{"compound": "reaction dmbd* + O* → CH3C(CH2)C(CH2)CH2* + OH* on Ru(10-15)", "system": "dmbd: 2,3-dimethylbutadiene", "method": "optB88-vdW//rev-vdW-DF2", "remark": "the same calculation in rev-vdW-DF2 missed its lab check", "activation barrier from the separately adsorbed reactants [eV]": 1.89}